Computed values

Rb2VSe3 [C2/m], (11-1) surface by r2SCAN+rVV10 => surface energy σ 0.22 J/m^2
CuNdO₃ [Pnma], (021) surface plane by r2SCAN+U => surface energy σ 1.30 J/m^2
ZnBa₄O₅ [Imm2], (101) surface plane by r2SCAN meta-GGA => surface energy σ 0.48 J/m^2
VRu3 [P63/mmc], (20-21) surface by r2SCAN meta-GGA => surface energy σ 2.73 J/m^2
CsY3HfZr4N9 [P3m1], (0001) surface by r2SCAN+rVV10 => surface energy σ 0.32 J/m^2
Zr3Os3GeP2 [P-62m], (11-21) surface by r2SCAN meta-GGA => surface energy σ 1.88 J/m^2
W₂Y₃SbO₁₂ [P2], (110) surface plane by r2SCAN meta-GGA => surface energy σ 0.93 J/m^2
SnFeMo [F4̄3m], (100) surface plane, nonmagnetic calculation by r2SCAN meta-GGA => surface energy σ 2.25 J/m^2
Pt₃GeBi₅ [P31m], (0001) surface plane by r2SCAN+rVV10 => surface energy σ 0.45 J/m^2
ScNbFeAl3 [R3m], (11-20) surface by r2SCAN meta-GGA => surface energy σ 1.86 J/m^2
Ba2Mg2Pd3Ag12 [R-3m], (11-23) surface by r2SCAN meta-GGA => surface energy σ 0.89 J/m^2
ScKGeO₄ [Pnma], (010) surface plane by r2SCAN+rVV10 => surface energy σ 0.54 J/m^2
MnBrCl [Pmmn], (102) surface plane by r2SCAN+rVV10 => surface energy σ 0.21 J/m^2
Cu₂BiAsS₄ [Pmn2₁], (001) surface plane by r2SCAN+D4 => surface energy σ 0.37 J/m^2
WPN [P3m1], (0001) surface plane by r2SCAN meta-GGA (remark: may be polar) => surface energy σ 2.03 J/m^2
YRhO3 [Pnma], (010) surface by r2SCAN meta-GGA => surface energy σ 1.83 J/m^2
Ca₇GeTe₈F₄₈ [Imm2], (112) surface plane by r2SCAN meta-GGA => surface energy σ 0.15 J/m^2
PbAl₇Ga₇CdAs₁₆ [C2], (221) surface plane by r2SCAN meta-GGA => surface energy σ 0.73 J/m^2
Cu2O [Cmme], (201) surface by r2SCAN+U+rVV10 => surface energy σ 0.96 J/m^2
CuB₂O₄ [I4̄], (123) surface plane by r2SCAN+U (remark: may be polar) => surface energy σ 1.10 J/m^2
RhAs₁₁S₁₂Br₁₂ [P1], (11̄1) surface plane by r2SCAN+rVV10 => surface energy σ 0.26 J/m^2
NiPt [Fd-3m], (111) surface by r2SCAN meta-GGA => surface energy σ 1.76 J/m^2
Mg2Zn [P-3], (11-24) surface by r2SCAN meta-GGA => surface energy σ 0.79 J/m^2
YLaB₂O₆ [P1̄], (100) surface plane by r2SCAN meta-GGA => surface energy σ 0.99 J/m^2